DFT results

Formula & Symmetry & Functional & Density [g/cm³] & Energy above competing phases [meV/atom] & Cohesive energy [eV/atom] \\
\hline
Be$_{5}$HgI$_{12}$ & #1 & r2SCAN & 4.05 & 8 & 2.53 \\